Calculated properties

crystal & symmetry & functional & enthalpy of mixing ΔH_mix from the Cm end members Bi₃SbS₂Te₄ and Bi₃SbS₂Se₄ [meV/atom] \\
\hline
Bi3SbS2TeSe3 & Cm & rev-vdW-DF2 & -9.390 \\